{"compound": "HfPdAgAl", "space_group": "F-43m", "method": "PET-OMat-S (machine-learned potential)", "remark": "without LO-TO splitting", "highest Γ-point phonon frequency [1/cm]": 213}
{"compound": "CaZnGe", "space_group": "P63/mmc", "method": "hybrid DFT (HSE06)", "average volume per atom [Å^3/atom]": 22}
{"compound": "Y6NbSe12", "space_group": "R-3", "method": "MACE-MPA-0 (machine-learned potential)", "formation energy from the elements [eV per atom]": -1.5}
{"compound": "TaWCu2", "space_group": "Pm", "method": "DFT-PBEsol", "lowest optical-branch frequency at the BZ center (negative for an imaginary mode) [1/cm]": 75.60, "electron-phonon coupling parameter": 0.390, "electronic mean free path ℓ at 300 K [nm]": 6.579}
{"compound": "CaPt3P", "space_group": "I4mm", "method": "r2SCAN+SOC", "density of states within about 0.2 eV of the Fermi energy [states/eV per atom]": 0.559}
{"compound": "PtIrSi", "space_group": "F-43m", "method": "DFT-PBEsol", "density of states within about 0.2 eV of the Fermi energy [states/eV per atom]": 0.295, "average band velocity magnitude at EF [10⁵ m/s]": 10.47, "G_VRH [GPa]": 98.14, "Young's modulus (Voigt–Reuss–Hill average) [GPa]": 261.6, "C11 [GPa]": 486.3, "C12 [GPa]": 147.9}
{"compound": "WPd3", "space_group": "P63/mmc", "method": "BEEF-vdW", "density of states within about 0.2 eV of the Fermi energy [states/eV per atom]": 0.874}
{"compound": "Ti2AlC", "space_group": "R3m", "method": "DFT (LDA)", "density of states within about 0.2 eV of the Fermi energy [states/eV per atom]": 0.366, "average band velocity magnitude at EF [10⁵ m/s]": 3.927}
{"compound": "Hf2N2Se", "space_group": "P63/mmc", "method": "r2SCAN+rVV10", "CBM effective mass [m_0]": 0.43}
{"compound": "TaPd", "space_group": "P4/mmm", "method": "BEEF-vdW", "calculated bandgap energy [eV]": 0.0}
{"compound": "YCu2Sn", "space_group": "Fm-3m", "method": "PET-OMAD-S (machine-learned potential)", "average volume per atom [Å^3/atom]": 17}
{"compound": "Sr2Mo4SiGe3C2", "space_group": "I4mm", "method": "MACE-MPA-0 (machine-learned potential)", "aggregate shear-wave velocity VS [km s⁻¹]": 2.971, "θD from elastic constants [K]": 382.9}
{"compound": "Ag2HgGeS3Se", "space_group": "Cm", "method": "HSE12s", "remark": "without LO-TO splitting", "highest Γ-point phonon frequency [1/cm]": 383}
{"compound": "WP2 (tungsten diphosphide)", "space_group": "Cmc21", "system": "shear strain of +2.25% between the [010] and [100] directions", "method": "DFT-PBEsol", "electron-phonon coupling parameter": 0.202, "electronic mean free path ℓ at 300 K [nm]": 15.77}
{"compound": "Au3Ag", "space_group": "Pmm2", "system": "pressure: 4.5 GPa", "method": "PET-OMat-S (machine-learned potential)", "average volume per atom [Å^3/atom]": 17}
{"compound": "CaRuNiSi2", "space_group": "I-4m2", "method": "MACE-MPA-0 (machine-learned potential)", "C44 [GPa]": 60.96, "Poisson's ratio (Hill)": 0.278, "vL (polycrystal) [km s⁻¹]": 5.929, "aggregate shear-wave velocity VS [km s⁻¹]": 3.288, "θD from elastic constants [K]": 430.1}